First-principles data

the AlB2-type ZrB2(10-11) surface was studied in r2SCAN meta-GGA, where its surface energy γ equals 2.94 J/m2. chalcopyrite MgSnP2 was studied in r2SCAN meta-GGA, where its ion-clamped dielectric constant (r²SCAN) equals 8.12.